According to AK13, BaCa4Te3Se2 (Cm) (remark: doubtful) has an electron effective mass of 0.52 m0.
At the GGA-PBEsol level, Ba2SrS3 (Immm) (remark: doubtful) shows an electron effective mass of 0.42 m0.
According to PBEsol+D3, MgHgZnTe3 (Cm) has an electron effective mass of 0.07 m0.
At the r²SCAN level, Zn5HgSe4Te2 (P31m) shows an electron effective mass of 0.10 m0.
At the r²SCAN level, La4HfTi2O12 (R-3) (remark: doubtful) shows an electron effective mass of 1.86 m0.
According to rev-vdW-DF2, Bi5SbTe4S5 (Cm) (remark: doubtful: the gap is so narrow that the bands may be inverted) has an electron effective mass of 0.14 m0.
According to HSE12, Nb2Mo2O11 (R-3m) has an electron effective mass of 0.67 m0.
At the r2SCAN+rVV10 level, Ca4Tl4S4Br3Cl (R3m) shows an electron effective mass of 1.15 m0.
At the r2SCAN+D3(BJ) level, HfZrSSe3 (Cm) (remark: doubtful) shows an electron effective mass of 0.50 m0.
According to r²SCAN, ZnVO3 (Cmcm) (remark: doubtful) has an electron effective mass of 1.88 m0.
According to mBEEF, CoSeBr (C2/m) (remark: doubtful) has an electron effective mass of 0.67 m0.
At the r2SCAN+D3(BJ) level, an ultrathin sheet of Hf3Pt2Se10 (C2/m) (thickness of 2 layers) shows an electron effective mass of 0.69 m0.
At the TASK level, CaMgP (I4/mmm) shows an electron effective mass of 0.71 m0.
According to LDA, AgAlSiTe2Se2 (C2) has an electron effective mass of 0.18 m0.
At the HSE level, CsRb3Ca2H8 (Amm2) shows an electron effective mass of 0.76 m0.
According to SOGGA, Sb5As3Se12 (Pm) has an electron effective mass of 0.30 m0.
According to HSE, H2Al2TeSeO10 (C2) has an electron effective mass of 0.57 m0.
At the rev-vdW-DF2 level, Ge4Bi2TaNbO12 (P1) shows an electron effective mass of 1.41 m0.
At the mTASK level, LuAlH6 (Fm-3m) shows an electron effective mass of 0.90 m0.
At the LDA level, an ultrathin sheet of Ge4SSe3 (P2_1/m) (1L nanosheet) (remark: doubtful) shows an electron effective mass of 0.21 m0.
At the mBJ level, YMoN3 (P2_1/m) shows an electron effective mass of 0.84 m0.
At the GGA-PBEsol level, SrW2S6 (C2/m) shows an electron effective mass of 0.47 m0.
At the r²SCAN level, a sheet of CaOBr (C2/m) (2 layers) shows an electron effective mass of 0.89 m0.
At the optB88-vdW level, MnPt3O8 (R-3m) (remark: not the ground state; doubtful) shows an electron effective mass of 1.30 m0.
According to TM, Y3LaO6 (R-3) has an electron effective mass of 0.47 m0.
At the vdW-DF level, AlGeO3 (P-31m) shows an electron effective mass of 0.42 m0.
At the r²SCAN level, silver metaborate (C2/c) shows an electron effective mass of 0.69 m0.
According to HSE, CdHg5Te6 (P31m) (remark: doubtful: the gap is so narrow that the bands may be inverted) has an electron effective mass of 0.02 m0.
According to OFR2, copper germanium sulfide (Cmc2_1) has an electron effective mass of 0.12 m0.
At the r2SCAN+rVV10 level, an ultrathin sheet of Mg2Ga2S5 (P-3m1) (1L nanosheet) shows an electron effective mass of 0.21 m0.
According to BLYP+D3(BJ), Ga8SeS7 (Cm) has an electron effective mass of 0.20 m0.
According to GGA-PBEsol, Ba5SrTi4O14 (Amm2) has an electron effective mass of 0.61 m0.